| Crystal | Symmetry | System | Functional | Remark | Surface energy per unit area [J m-2] |
|---|---|---|---|---|---|
| Y2ScN3 | P-3m1 | (11-20) surface, 8.4 Å film | LDA | doubtful: it includes the strain energy of another functional's geometry | 2.7 |
| Mg2SSe | Pmmn | (010) surface, 10.6 Å film | SevenNet-0 (machine-learned potential) | - | 0.3 |
| NiFe₃(0001) | R-3m | 4.0 Å film | r2SCAN | - | 2.6 |
| vacancy-ordered double perovskite HfRb₂Cl₆(111) | Fm-3m | 17.5 Å film | PET-OMAD-S (machine-learned potential) | - | 0.0 |